We ran GGA-PBEsol on ordered In0.75Ga0.25P [P-43m] and found that its lattice constant a is 5.767 angstrom, its density ρ is 4.658 g/cm3, its ⟨dNN⟩ is 2.443 angstrom and its mean nearest-neighbour (NN) distance of indium for a coordination number of 4 is 2.536 angstrom.
We ran GGA-PBEsol on a neutral vacant Al site (Va_Al) (4-fold site) in Al4SnO8 [C2/m] (relative to the pure elements, supercell of 26 atoms) and found that its defect formation energy is 12.4 eV.
When the (100) surface of Nb4CN2 [I-4m2] (6.6 Å film) is calculated with PET-OMat-S (machine-learned potential), the surface energy γ is 1.5 J m-2.
When a neutral Mg self-interstitial (Mg_i) in MgGeTi2O6 [R3] (40-atom supercell) is calculated with GGA-PBEsol, the largest atomic shift in the host crystal is 0.509 angstrom.